DFT results

| compound | symmetry | functional | Δn(ω→0) in the IPA | independent-particle refractive index in the long-wavelength limit |
|---|---|---|---|---|
| CaZn2N2 | P-3m1 | r2SCAN+rVV10 with independent particles and HSE06's gap, at long wavelengths | 0.073 | 2.49 |
| Sr2Sb2O2Se3 | C2/c | r2SCAN+rVV10 with independent particles and HSE06's gap, at long wavelengths | 1.144 | 3.03 |